Simulation summary

hexagonal lanthanum sesquioxide [No. 164], defect pair of hafnium replacing lanthanum and a lanthanum monovacancy (Hf_La–V_La), charge -1, spin 1/2, about C1 symmetry, nucleus: La with 8 O at 2.38 to 2.89 Å, 2.79 Å from the atom with the most spin
functional: r²SCAN on HSE06 geometries
remark: this charge is never the stable one; not fully relaxed
local spin population from Voronoi analysis: -0.009 electrons

diamond cubic Si [Fd-3m], Au on Si's site next to Ga on Si's site, charge -1, spin 1/2, about Cs symmetry, nucleus: Si with 4 Si at 2.35 to 2.37 Å, 2.36 Å from the atom with the most spin, mean of 2 alike
functional: r²SCAN on HSE06 geometries
local spin population from Voronoi analysis: 0.036 electrons

4H-SiC [P63mc], Al on Si's site next to Ge on Si's site, 4H polytype, charge 0, spin 1/2, on the hexagonal site of Si and the hexagonal site of Si, about C1 symmetry, nucleus: C with 3 Si at 1.85 to 1.87 Å and 1 Al at 2.01 Å, with the most spin
functional: r²SCAN on HSE06 geometries
remark: probably depends on the cell's size
local spin population from Voronoi analysis: 0.124 electrons

β-trisilicon tetranitride, defect pair of aluminum replacing silicon and hafnium replacing silicon (Al_Si–Hf_Si), charge 0, spin 1/2, about Cs symmetry, nucleus: Si with 4 N at 1.69 to 1.77 Å, 3.39 Å from the atom with the most spin, mean of 2 alike
functional: HSE06
local spin population from Voronoi analysis: 0.000 electrons
s-projected spin magnetization within the atom's PAW sphere: -0.001 electrons
integrated p spin density inside the atomic PAW sphere: -0.001 electrons
atomic d spin population ρd (PAW sphere): 0.001 electrons

monoclinic hafnium(IV) oxide [No. 14], defect pair of niobium replacing hafnium and scandium replacing hafnium (Nb_Hf–Sc_Hf), charge -1, spin 1/2, about C1 symmetry, nucleus: Hf with 7 O at 2.02 to 2.26 Å, 3.39 Å from the atom with the most spin
functional: HSE06
local spin population from Voronoi analysis: 0.007 electrons
s-projected spin magnetization within the atom's PAW sphere: 0.001 electrons
atomic d spin population ρd (PAW sphere): 0.006 electrons

bixbyite yttrium sesquioxide, defect pair of calcium replacing yttrium and nitrogen replacing oxygen (Ca_Y–N_O), charge +2, spin 1, on the Y site with 6 O at a mean 2.28 Å, about C1 symmetry, nucleus: Y with 6 O at 2.13 to 2.62 Å, 3.37 Å from the atom with the most spin
functional: r²SCAN on HSE06 geometries
local spin population from Voronoi analysis: 0.006 electrons

monoclinic zirconium(IV) oxide, defect pair of niobium replacing zirconium and yttrium replacing zirconium (Nb_Zr–Y_Zr), charge +1, spin 1/2, about C1 symmetry, nucleus: Nb with 7 O at 1.89 to 2.28 Å, part of the defect, 3.69 Å from the atom with the most spin
functional: r²SCAN on HSE06 geometries
local spin population from Voronoi analysis: -0.003 electrons

rutile titanium(IV) oxide, technetium replacing titanium (Tc_Ti), charge +1, spin 1, about C2 symmetry, nucleus: Ti with 6 O at 1.88 to 2.03 Å, 3.01 Å from the atom with the most spin, mean of 2 alike
functional: PBEsol on HSE06 geometries
local spin population from Voronoi analysis: 0.018 electrons

GaN (gallium mononitride), defect pair of scandium replacing gallium and a gallium monovacancy (Sc_Ga–V_Ga), charge -2, spin 1/2, about C1 symmetry, nucleus: Sc with 4 N at 1.94 to 2.17 Å, part of the defect, 4.59 Å from the atom with the most spin
functional: DD-PBE0 on HSE06 geometries
local spin population from Voronoi analysis: 0.001 electrons

GaAs (gallium monoarsenide), defect pair of sulfur replacing arsenic and a gallium monovacancy (S_As–V_Ga), charge -1, spin 1/2, about Cs symmetry, nucleus: As with 4 Ga at 2.45 to 2.47 Å, 4.17 Å from the atom with the most spin, mean of 2 alike
functional: DD-PBE0 on HSE06 geometries
local spin population from Voronoi analysis: 0.022 electrons

HfZrO4 [Pc], Al on Hf's site next to N on O's site, polar orthorhombic phase, Hf and Zr in alternate (001) planes, charge +3, spin 1/2, on the O site with 2 Hf and 1 Zr at a mean 2.11 Å, about C1 symmetry, nucleus: Hf with 7 O at 2.08 to 2.28 Å, 3.03 Å from the atom with the most spin
functional: r²SCAN on HSE06 geometries
local spin population from Voronoi analysis: 0.002 electrons

α-Al2O3 [R-3c], Zn on Al's site next to a vacancy of O, charge +2, spin 1/2, about C1 symmetry, nucleus: O with 3 Al at 1.84 to 2.03 Å and 1 Zn at 2.01 Å, 2.55 Å from the atom with the most spin
functional: r²SCAN on HSE06 geometries
local spin population from Voronoi analysis: 0.151 electrons